{"compound": "Ba2CdO3", "space_group": "Pnma", "method": "MACE-MPA-0 (machine-learned potential)", "mean atomic volume [Å³ per atom]": 19.0}